Simulation summary

r2SCAN+rVV10 gives Pm-3m KTaO3(100) on P4/nmm BaHfN2(001) a work of separation W_sep of 0.532 J m-2, a minimum interfacial distance of 2.65 Å and an interface dipole barrier of 0.0243 eV. r2SCAN+rVV10 gives Fm3̄m LaTe(100) on a Pm3̄m HfRu(100) substrate, lattice match 2 a work of separation W_sep of 2.66 J m-2, a minimum interfacial distance of 2.34 Å and a work function difference (LaTe minus HfRu) of -1.12 eV. r2SCAN+rVV10 predicts that Fm3̄m ZrO₂(110) on a R3̄c InBO₃(101̄1) substrate has a work of separation W_sep of 1.73 J m-2, a minimum interfacial distance of 2.03 Å and an interface dipole barrier of 0.0514 eV. r2SCAN+rVV10 predicts that I4̄2m Cu₂CdGeSe₄(103) on a Fm3̄m Rb₂Te(111) substrate, lattice match 2 has a work of separation W_sep of 0.460 J m-2, a minimum interfacial distance of 2.49 Å and an interface dipole barrier of 2.11 eV. r2SCAN+rVV10 gives Ia3̄ Sc₂O₃(110) on a F4̄3m AlP(110) substrate a work of separation W_sep of 1.05 J m-2, a minimum interfacial distance of 1.81 Å and an interface dipole barrier of -2.03 eV. r2SCAN+rVV10 predicts that Pm3̄m MgAg(110) on an I4/mmm TiAl₃(112) substrate, lattice match 4 has a work of separation W_sep of 2.07 J m-2, a minimum interfacial distance of 2.59 Å and a work function difference (MgAg minus TiAl₃) of -0.0474 eV. r2SCAN+rVV10 gives Fm3̄m NaCl(110) on a C2/m Ga₂O₃(100) substrate a work of separation W_sep of 0.513 J m-2, a minimum interfacial distance of 2.48 Å and an interface dipole barrier of -0.713 eV. r2SCAN+rVV10 predicts that Ni(001) on LaAlO3(10−10) (rhombohedral perovskite structure) (remark: this method failed a lab check: a work of adhesion's change between two substrates) has a work of separation W_sep of 1.46 J m-2, a min(W_sep, 2γ_metal) of 1.46 J m-2 and a contact angle (CA) of 120 deg. r2SCAN+rVV10 predicts that P3̄m1 TiS₂(0001) on a P6₃/mmc InSe(0001) substrate has a work of separation W_sep of 0.242 J m-2, a minimum interfacial distance of 3.43 Å and an interface dipole barrier of 0.363 eV. r2SCAN+rVV10 gives P63/mmc Ti2InN(0001) on Fm-3m TiN(100) a work of separation W_sep of 3.07 J m-2, a minimum interfacial distance of 2.10 Å and a work function difference (Ti₂InN minus TiN) of 1.97 eV. r2SCAN+rVV10 gives Ia3̄ Dy₂O₃(110) on a Fm3̄m GeTe(100) substrate a work of separation W_sep of 0.805 J m-2, a minimum interfacial distance of 1.88 Å and an interface dipole barrier of -1.78 eV. r2SCAN+rVV10 predicts that Fm3̄m Li₃Sb(110) on a Fd3̄m Ge(110) substrate has a work of separation W_sep of 1.36 J m-2, a minimum interfacial distance of 2.53 Å and an interface dipole barrier of -0.994 eV.